Simulation summary

We ran PBEsol ΔSCF on r2SCAN+rVV10 geometries on a surface Ir atom (bonded to 9 Ir, and to O of the adsorbate; 0.1 Å above the adsorbate-free surface's top heavy atom) beside reacted MoOCl4 (split into Cl3MoO (on Ir) and Cl (on Ir)) on adsorbate-free Ir(111) (surface coverage 0.98 nm⁻²) (remark: its lab check passed, but had no case like this; other products may be lower) and found that its core-level Ir 4f7/2 binding energy (from the Fermi level, calibrated to one measured line) is 60.75 eV and its core-level Ir 4f7/2 binding-energy shift (relative to the substrate's own line) is -0.06 eV.